Task: estimate the DD-RSH-CAM result for Mn$_{2}$Cl$_{2}$BrI in Cm.
Answer: calculated widest gap near the Fermi level 4.410 eV, calculated gap between filled and empty levels 4.410 eV and largest spin moment on one atom 4.716 μB

Q: What does LDA give for the (001) surface of TiHfGe in I4/mmm (7.4 Å thin film)?
A: The work function is 3.62 eV.